Calculated properties

Formula  Space group  Case  Functional  Result  experimental value
ZnScTlSSe₃  P1, triclinic  -  r2SCANh  calculated band gap 1.92 eV  -
Y₆AlGaSe₄  C2/m, monoclinic  +1% biaxial strain parallel to (001)  HSE  calculated band gap 0.00 eV  -
MgZnPb₂As₄  I4̄, tetragonal  -  GGA-PBEsol  calculated band gap 0.00 eV  -
InAl₄N₂As₃  R3m, rhombohedral  -  SOGGA11  V/N 18.5 Å³/atom  -
MnP-type NiSi  -  uniaxial strain ∥ [100]: -2%  HSE12  calculated band gap 0.00 eV  unstrained NiSi (Pnma): band gap = 0 eV (metallic, no gap)
HfTi₃Si₂C₆  P3m1, trigonal  -0.75% biaxial strain parallel to (0001)  r²SCAN  strain component in the direction normal to (0001) 0.543 %  -
ε-InSe  P6̄m2, hexagonal  -  rev-vdW-DF2  V/N 29.9 Å³/atom  -
LuScB₂O₆  R3̄, rhombohedral  +1% strain along the [0001] axis, no transverse cell relaxation  HSE  lowest zone-center optical phonon frequency (negative if imaginary) 135.6 1/cm  -